Computed values

2H-MoS2 (P63/mmc) with Ge on 2.08% of the S sites (7.7×10²⁰ cm⁻³), bulk layered crystal, periodic array of neutral dopants, at the undoped r2SCAN+rVV10 lattice, no spin-orbit coupling | HSE06 on r2SCAN+rVV10 geometries (remark: not checked against measurements) | v_VB/v_VB,0 after unfolding, at the one-hole-per-dopant energy 0.69 | Bloch character retained by the unfolded valence band at the energy to which one hole per dopant would empty it 57 % | Ge-projected weight of the valence band at the energy reached by one hole per dopant 5.8 % | undoped valence-band weight on the to-be-substituted atom at E_F for a hole density equal to the dopant density 0.7 %
Si3Ge (P-4m2) with Te on 3.12% of the Ge sites (3.8×10²⁰ cm⁻³), ordered alloy, periodic array of neutral dopants, at the undoped r2SCAN lattice, no spin-orbit coupling | r2SCAN (remark: not checked against measurements; the mass is rough, as the band is strongly mixed) | band velocity at E_F normalised to the undoped value after correction for band folding by the dopant array 0.97
Sb-doped InP (F-43m, 6.1×10²⁰ cm⁻³, 3.12% of P sites substituted), periodic array of neutral dopants, at the undoped r2SCAN+rVV10 lattice, no spin-orbit coupling | TASK on r2SCAN geometries (remark: not checked against measurements) | doped-to-undoped conduction band velocity ratio at the filling level for one electron per dopant, corrected for supercell band folding 1 | conduction-band unfolding weight at the nominal Fermi energy for one electron per impurity 97 % | antimony admixture in the conduction band at the level reached if each dopant gave one electron 1.0 % | wavefunction weight of the undoped conduction band on the replaced atom, at the nominal Fermi level for one electron per impurity atom 1.4 %
GaSb (F-43m) at 6.25% Ge occupancy of the Sb site (1.1×10²¹ Ge atoms per cm³), periodic array of neutral dopants, at the undoped r2SCAN+rVV10 lattice, no spin-orbit coupling | HSE06 on r2SCAN geometries (remark: not checked against measurements) | band velocity at E_F normalised to the undoped value after correction for band folding by the dopant array 1.01 | unfolded-band spectral weight at k_F 98 % | Ge character of the band at the Fermi surface 4.5 % | pre-doping band weight on the replaced atom at E_F 4.8 %